Task: estimate the GGA-PBEsol result for a 2D sheet of Cr<sub>3</sub>S<sub>4</sub> (lattice parameters set to Cr<sub>3</sub>Se<sub>4</sub> values).
Answer: E<sub>vac</sub> − E<sub>F</sub> 5.53 eV

Task: estimate the GGA-PBE result for a sheet of VNbS4 (+2% uniaxial strain along a shortest lattice vector, other dimensions held).
Answer: E<sub>vac</sub> − E<sub>F</sub> 5.94 eV

Q: What does GGA-PBE give for a freestanding sheet of HfMoSe₄?
A: The E<sub>vac</sub> − E<sub>F</sub> is 5.62 eV.

Q: What does GGA-PBEsol give for a sheet of WTaTe4?
A: The E<sub>vac</sub> − E<sub>F</sub> is 4.78 eV.

Q: What does GGA-PBEsol give for a 2D sheet of Cr<sub>3</sub>Te<sub>4</sub>?
A: The E<sub>vac</sub> − E<sub>F</sub> is 4.93 eV.

Task: estimate the GGA-PBE result for a 2D sheet of TiSnSe<sub>2</sub>S<sub>2</sub> (lattice parameters set to ZrSnSe<sub>2</sub>S<sub>2</sub> values) (remark: doubtful).
Answer: E<sub>vac</sub> − E<sub>F</sub> 5.98 eV

Q: What does DFT-LDA give for a 2D sheet of PtSe?
A: The E<sub>vac</sub> − E<sub>F</sub> is 5.20 eV.

Task: estimate the r²SCAN result for a 2D sheet of Ga<sub>2</sub>Se<sub>2</sub>Te (lattice parameters set to Sb<sub>2</sub>Se<sub>2</sub>Te values) (remark: doubtful).
Answer: E<sub>vac</sub> − E<sub>F</sub> 5.67 eV

Q: What does r²SCAN give for a 2D sheet of Sn<sub>2</sub>S<sub>3</sub>Se (lattice parameters set to W<sub>2</sub>S<sub>3</sub>Se values) (remark: doubtful)?
A: The E<sub>vac</sub> − E<sub>F</sub> is 5.48 eV.

Q: What does GGA-PBE give for a 2D sheet of WRe<sub>2</sub>S<sub>6</sub>?
A: The E<sub>vac</sub> − E<sub>F</sub> is 4.15 eV.

Task: estimate the GGA-PBE result for a 2D sheet of Hf<sub>2</sub>SSe<sub>2</sub>Te (remark: doubtful).
Answer: E<sub>vac</sub> − E<sub>F</sub> 4.86 eV

Q: What does GGA-PBEsol give for a sheet of PdTa2S5Se (+3% uniaxial strain along a shortest lattice vector) (remark: doubtful)?
A: The E<sub>vac</sub> − E<sub>F</sub> is 5.52 eV.

Q: What does GGA-PBE give for a sheet of Cd2AsBr (+2.4% uniaxial strain in its plane, at right angles to a shortest lattice vector, other dimensions held)?
A: The E<sub>vac</sub> − E<sub>F</sub> is 4.63 eV.

Task: estimate the GGA-PBE result for a 2D sheet of TaWSe<sub>4</sub> (+2.4% uniaxial strain along the shortest lattice vector).
Answer: E<sub>vac</sub> − E<sub>F</sub> 5.31 eV

Task: estimate the GGA-PBEsol result for a sheet of CuNiO4 (+1% biaxial strain in its plane).
Answer: E<sub>vac</sub> − E<sub>F</sub> 7.56 eV

Q: What does GGA-PBE give for a 2D sheet of vanadium ditelluride (VTe<sub>2</sub>) (lattice parameters set to CrTe<sub>2</sub> values)?
A: The E<sub>vac</sub> − E<sub>F</sub> is 4.81 eV.

Task: estimate the DFT-LDA result for a 2D sheet of HfZrBi<sub>2</sub>Br<sub>2</sub>.
Answer: E<sub>vac</sub> − E<sub>F</sub> 4.47 eV

Task: estimate the r²SCAN result for a 2D sheet of CuSnO<sub>2</sub> (+0.75% in-plane biaxial strain) (remark: doubtful).
Answer: E<sub>vac</sub> − E<sub>F</sub> 5.12 eV

Q: What does r²SCAN give for a 2D sheet of MoSSe (remark: doubtful)?
A: The E<sub>vac</sub> − E<sub>F</sub> is 5.22 eV.

Task: estimate the PW91 result for a 2D sheet of Nb<sub>2</sub>SeTe<sub>3</sub> (-0.8% uniaxial strain along the shortest lattice vector).
Answer: E<sub>vac</sub> − E<sub>F</sub> 5.11 eV

Task: estimate the GGA-PBEsol result for a 2D sheet of ZrVSe<sub>2</sub>Te<sub>2</sub> (remark: doubtful).
Answer: E<sub>vac</sub> − E<sub>F</sub> 4.84 eV

Task: estimate the r²SCAN result for a sheet of C (-1% biaxial strain in its plane).
Answer: E<sub>vac</sub> − E<sub>F</sub> 4.16 eV

Task: estimate the DFT-LDA result for a 2D sheet of LiGaSSe (remark: doubtful: the cell's symmetry or starting geometry may have kept it from a lower structure).
Answer: E<sub>vac</sub> − E<sub>F</sub> 6.64 eV

Task: estimate the GGA-PBE result for a 2D sheet of LuNbSe<sub>4</sub> (uniaxially strained in-plane by +1.5%, normal to a shortest lattice vector, remaining dimensions unchanged).
Answer: E<sub>vac</sub> − E<sub>F</sub> 5.72 eV

Q: What does GGA-PBEsol give for a sheet of WSe2 (+6% uniaxial strain in its plane, at right angles to a shortest lattice vector)?
A: The E<sub>vac</sub> − E<sub>F</sub> is 4.98 eV.

Task: estimate the GGA-PBE result for a 2D sheet of titanium ditelluride (TiTe<sub>2</sub>).
Answer: E<sub>vac</sub> − E<sub>F</sub> 4.84 eV

Q: What does HSE give for a 2D sheet of molybdenum disulfide (MoS<sub>2</sub>) (-0.5% in-plane biaxial strain)?
A: The E<sub>vac</sub> − E<sub>F</sub> is 5.99 eV.

Task: estimate the GGA-PBEsol result for a 2D sheet of iridium oxide (IrO<sub>2</sub>) (+0.5% in-plane biaxial strain).
Answer: E<sub>vac</sub> − E<sub>F</sub> 6.28 eV

Q: What does DFT-LDA give for a 2D sheet of HfSnSe<sub>4</sub>?
A: The E<sub>vac</sub> − E<sub>F</sub> is 6.01 eV.

Task: estimate the GGA-PBEsol result for a 2D sheet of vanadium diselenide (VSe<sub>2</sub>) (-1.5% uniaxial strain along the shortest lattice vector).
Answer: E<sub>vac</sub> − E<sub>F</sub> 5.05 eV

Task: estimate the vdW-DF-cx result for a 2D sheet of Cu<sub>2</sub>Sb<sub>2</sub>Se<sub>5</sub> (+2% in-plane biaxial strain).
Answer: E<sub>vac</sub> − E<sub>F</sub> 5.12 eV

Q: What does RPBE give for a 2D sheet of HfZrTiSe<sub>6</sub> (-0.75% in-plane biaxial strain)?
A: The E<sub>vac</sub> − E<sub>F</sub> is 5.20 eV.